First-principles data

compound; case; method; remark; result
a Ga vacancy with added 3 H near the interface of amorphous Al2O3 on amorphous InGaZnO4; 0.4 Å into the amorphous InGaZnO4 from interface 1; DFT-r2SCAN; "one site in one model; includes a wider rearrangement of the stack; not checked against measurements"; passivation reaction energy (negative if exothermic) exchanging atoms with H2 molecules (Fermi level at mid-gap of amorphous InGaZnO4) -5.93 eV
As dangling bond (backed by three Ga) with added H near the interface of HfO2 on GaAs(110); 0.9 Å into the GaAs from interface 1, its upper (110) face against HfO2; HISS; "one site in one model; a lower structure may be missing; not checked against measurements"; passivation reaction energy (negative if exothermic) exchanging atoms with H2 molecules (Fermi level at mid-gap of GaAs) 0.48 eV
a regular Si-Si bond with added 2 H near the interface of Si4O5N2 on Si(001); 1.0 Å into the Si from interface 1; DFT-HSE06; "one site in one model; not checked against measurements"; passivation reaction energy (negative if exothermic) exchanging atoms with H2 molecules (Fermi level at mid-gap of Si) -0.03 eV
near-interfacial V_O defect with one H atom added, a-SiO2 on a-InGaZnO4, model #2; depth in a-InGaZnO4 = 1.2 Å, relative to interface 1; DFT-r2SCAN; "one site in one model; the defect moves or rebonds away from this site; a nearby site is lower; a lower structure may be missing; the passivant doesn't stay bonded at the defect; an unsure charge correction; its depth differs with its charge; not checked against measurements"; passivation reaction energy (negative if exothermic) exchanging atoms with H2 molecules (Fermi level at mid-gap of amorphous InGaZnO4) -2.86 eV
N dangling bond (backed by two Si and one Ga) with added H near the interface of Si3N4 on the polar faces of GaN; interface 1, GaN (0001) (Ga face)/amorphous Si3N4, d = 1.4 Å into the Si3N4; HISS; "one site in one model; a lower structure may be missing; not checked against measurements"; passivation reaction energy (negative if exothermic) exchanging atoms with H2 molecules (Fermi level at mid-gap of GaN) -1.75 eV
oxygen vacancy after H addition in the near-interface region of Al2O3 (amorphous) on In2O3(001) (bixbyite); depth in a-Al2O3 = 5.2 Å, relative to interface 1; DFT-HSE06; "one site in one model; a nearby site is lower; a lower state of another sort isn't counted; a lower structure may be missing; the passivant doesn't stay bonded at the defect; includes a wider rearrangement of the stack; not checked against measurements"; passivation reaction energy (negative if exothermic) exchanging atoms with H2 molecules (Fermi level at mid-gap of bixbyite In2O3) -4.88 eV
V_O with added H near the a-HfO2/a-InGaZnO4 interface; depth in a-InGaZnO4 = 1.0 Å, relative to interface 1; DFT-r2SCAN; "one site in one model; includes a wider rearrangement of the stack; a lower structure may be missing; the passivant doesn't stay bonded at the defect; not checked against measurements"; passivation reaction energy (negative if exothermic) exchanging atoms with H2 molecules (Fermi level at mid-gap of amorphous InGaZnO4) -1.79 eV
Ge_Ga with added H near the a-Al2O3/a-InGa3Zn2O8 interface; depth in a-InGa3Zn2O8 = 2.1 Å, relative to interface 1; DFT-HSE06; "one site in one model; includes a wider rearrangement of the stack; not checked against measurements"; passivation reaction energy (negative if exothermic) exchanging atoms with H2 molecules (Fermi level at mid-gap of amorphous InGa3Zn2O8) -1.77 eV
an O vacancy with added H near the interface of amorphous HfO2 on amorphous In2O3; 2.4 Å into the amorphous In2O3 from interface 1; HISS; "one site in one model; a lower structure may be missing; the passivant doesn't stay bonded at the defect; includes a wider rearrangement of the stack; not checked against measurements"; passivation reaction energy (negative if exothermic) exchanging atoms with H2 molecules (Fermi level at mid-gap of amorphous In2O3) -1.90 eV
Ge_Ga with added H near the a-HfO2/a-InGa3Zn2O8 interface; depth in a-InGa3Zn2O8 = 3.3 Å, relative to interface 1; DFT-HSE06; "one site in one model; includes a wider rearrangement of the stack; not checked against measurements"; passivation reaction energy (negative if exothermic) exchanging atoms with H2 molecules (Fermi level at mid-gap of amorphous InGa3Zn2O8) -1.93 eV
V_O + H near the Al2O3/Si(001) interface; 0.2 Å into the amorphous Al2O3 from interface 1, the upper (001) face of Si against Al2O3; DFT-r2SCAN; "one site in one model; not checked against measurements"; passivation reaction energy (negative if exothermic) exchanging atoms with H2 molecules (Fermi level at mid-gap of Si) 0.47 eV
complex of added H and an N dangling bond (back bonds to two Ga and one Al) in the vicinity of the Al2O3–Al0.25Ga0.75N(0001) interface; 1.3 Å inside Al0.25Ga0.75N from interface 2, Al2O3/Al0.25Ga0.75N on the (000-1) N face; DFT-r2SCAN; "one site in one model; a lower structure may be missing; not checked against measurements"; passivation reaction energy (negative if exothermic) exchanging atoms with H2 molecules (Fermi level at mid-gap of Al0.25Ga0.75N) -2.02 eV
Mg_In with added H near the a-Al2O3/a-In3GaZn2O8 interface; depth in a-In3GaZn2O8 = 2.4 Å, relative to interface 1; DFT-HSE06; "one site in one model; includes a wider rearrangement of the stack; not checked against measurements"; passivation reaction energy (negative if exothermic) exchanging atoms with H2 molecules (Fermi level at mid-gap of amorphous In3GaZn2O8) -2.16 eV
N_O with added H near the a-HfO2/a-InGaZn4O7 interface; depth in a-InGaZn4O7 = 2.7 Å, relative to interface 1; DFT-r2SCAN; "one site in one model; includes a wider rearrangement of the stack; the passivant doesn't stay bonded at the defect; not checked against measurements"; passivation reaction energy (negative if exothermic) exchanging atoms with H2 molecules (Fermi level at mid-gap of amorphous InGaZn4O7) -1.53 eV
Si_In with added H near the a-HfO2/a-In3GaZn2O8 interface; depth in a-In3GaZn2O8 = 3.3 Å, relative to interface 1; HISS; "one site in one model; not checked against measurements"; passivation reaction energy (negative if exothermic) exchanging atoms with H2 molecules (Fermi level at mid-gap of amorphous In3GaZn2O8) -1.76 eV
an O vacancy with added H near the interface of orthorhombic Hf0.5Zr0.5O2(100) on amorphous SiO2; 0.7 Å into the orthorhombic Hf0.5Zr0.5O2 from interface 1; HISS; "one site in one model; the passivant doesn't stay bonded at the defect; includes a wider rearrangement of the stack; its depth differs with its charge; not checked against measurements"; passivation reaction energy (negative if exothermic) exchanging atoms with H2 molecules (Fermi level at mid-gap of orthorhombic Hf0.5Zr0.5O2) -1.38 eV
threefold-coordinated Ge site (two Ge neighbors, one O neighbor) with H added to its dangling bond near the Al2O3/Ge(001) boundary; 0.8 Å below the upper Al2O3/Ge(001) interface (interface 1), in the Ge; HISS; "one site in one model; a lower structure may be missing; not checked against measurements"; passivation reaction energy (negative if exothermic) exchanging atoms with H2 molecules (Fermi level at mid-gap of Ge) -0.78 eV
Si vacancy with added 2 H near the interface of SiO2 on Si(001) (model 3); 3.4 angstroms inside the silicon from interface 1; DFT-r2SCAN; "one site in one model; a nearby site is lower; a lower state of another sort isn't counted; includes a wider rearrangement of the stack; not checked against measurements"; passivation reaction energy (negative if exothermic) exchanging atoms with H2 molecules (Fermi level at mid-gap of Si) -1.33 eV
Ga dangling bond (backed by three N) with added H near the interface of SiO2 on the polar faces of Al0.25Ga0.75N; 0.5 Å from interface 1 on the Al0.25Ga0.75N side, metal-face Al0.25Ga0.75N(0001) in contact with SiO2; DFT-r2SCAN; "one site in one model; a lower structure may be missing; not checked against measurements"; passivation reaction energy (negative if exothermic) exchanging atoms with H2 molecules (Fermi level at mid-gap of Al0.25Ga0.75N) -0.02 eV
N dangling bond (backed by three Ga) with added H near the interface of Al2SiO5 on GaN(0001); 1.2 Å inside GaN from interface 2, Al2SiO5/GaN on the (000-1) N face; HISS; "one site in one model; a lower structure may be missing; not checked against measurements"; passivation reaction energy (negative if exothermic) exchanging atoms with H2 molecules (Fermi level at mid-gap of GaN) -2.62 eV
N dangling bond (back-bonded to two Si atoms) with added H near the Si2N2O/Si(001) interface; depth in a-Si2N2O = 3.2 Å, relative to interface 2; DFT-r2SCAN; "one site in one model; a lower structure may be missing; not checked against measurements"; passivation reaction energy (negative if exothermic) exchanging atoms with H2 molecules (Fermi level at mid-gap of Si) -1.98 eV
Si vacancy with added 3 H near the interface of SiO2 on the polar faces of 4H-SiC; 3.2 Å deep in 4H-SiC, interface 1, Si-face (0001) 4H-SiC/SiO2; HISS; "one site in one model; the defect moves or rebonds away from this site; not checked against measurements"; passivation reaction energy (negative if exothermic) exchanging atoms with H2 molecules (Fermi level at mid-gap of 4H-SiC) -5.50 eV
Si dangling bond (backed by two Si and one Ge) with added H near the interface of HfO2/SiO2 on Si0.5Ge0.5(001) strained to Si; interface 4: lower (001) face of Si0.5Ge0.5 abutting SiO2, 0.6 Å into Si0.5Ge0.5; HISS; "one site in one model; a lower structure may be missing; the same calculation in HSE06 missed its lab check"; passivation reaction energy (negative if exothermic) exchanging atoms with H2 molecules (Fermi level at mid-gap of Si0.5Ge0.5) -1.12 eV
N dangling bond (back-bonded to two Si atoms) with added H near the Si3N4/Si(001) interface; 0.1 angstroms inside the silicon from interface 2; DFT-r2SCAN; "one site in one model; a lower structure may be missing; the same calculation in HSE06 missed its lab check"; passivation reaction energy (negative if exothermic) exchanging atoms with H2 molecules (Fermi level at mid-gap of Si) -1.30 eV